Crystal  Space group  Case  Theory  Remark  Result
hexagonal TiIrGe  P-6m2  neutral Ti vacancy (VTi), pure-element reservoirs, 36-atom supercell  PBEsol  -  energy of formation 3.18 eV
1T-vanadium(IV) sulfide  -  -  OFR2  -  N(E) within ~0.4 eV of EF 0.567 states/eV per atom; DOS spin polarization near EF 43.35 %; highest spin moment of any atom 0.939 μ_B
Fe4AlSi3  P4/mmm  -  r2SCAN  -  unit-cell edge length a 3.884 Å; cell length c 5.501 Å
hexagonal ZrO  P-62m  -  HSE06  doubtful: it includes the strain energy of another functional's geometry  enthalpy of formation -2.79 eV atom⁻¹
trigonal LiIO3 (lithium iodate)  P3  Pb at the Li position (PbLi), on 1 of 6 sublattice sites  r2SCAN  -  unit-cell edge length a 5.592 Å; cell length c 5.452 Å; average distance from the dopant site to its 6 nearest neighbors 2.471 Å; ΔV_atom/V_atom 12.19 %
orthorhombic LaRhAgGa2  Cmme  Au at the Ag position (AuAg), on 1 of 6 sublattice sites  OFR2  doubtful: it includes the strain energy of another functional's geometry  ΔE_sub -0.91 eV
orthorhombic MgPtPdAu  Pmmm  neutral Au vacancy (VAu), pure-element reservoirs, 32-atom supercell  rev-vdW-DF2  doubtful: it includes the strain energy of another functional's geometry  energy of formation 1.67 eV
NbMoN  P4/nmm  (100) surface, 9.2 Å film  r2SCAN  -  surface energy 3.24 J m⁻²